Computed values

formula & symmetry & method & B$_0$ [GPa] \\
\hline
monoclinic Ag$_4$SrPbO$_4$ & C2 & PBEsol & 44 \\
tetragonal In$_3$Al$_2$P$_5$ & I$\bar{4}$m2 & GFN1-xTB (tight binding) & 70 \\